Calculated properties

PBEsol+D3(BJ) gives RbGeO6I [P312] a lowest optical phonon at the zone centre (negative if imaginary) of 77.92 cm⁻¹, a mean electronic relative permittivity of 3.140, a long-wavelength refractive index (mean over directions) of 1.772 and a birefringence (extraordinary less ordinary index) of -0.262.

r²SCAN+SOC gives LuPdCuSn [F-43m] a volume of 18 Å³ per atom.

hybrid DFT (HSE06) gives YCuGe [P6$_3$mc] a density of states within about 0.2 eV of the Fermi level of 0.124 states/eV per atom, a shear modulus (Hill average) of 55.68 GPa, a Young's modulus (Hill average) of 137.2 GPa, an elastic constant C11 of 198.8 GPa, an elastic constant C12 of 56.68 GPa and an elastic constant C13 of 63.55 GPa.

HSE12s gives Sc$_2$Pd$_2$CuAu [Amm2] a density of states within about 0.2 eV of the Fermi level of 0.483 states/eV per atom.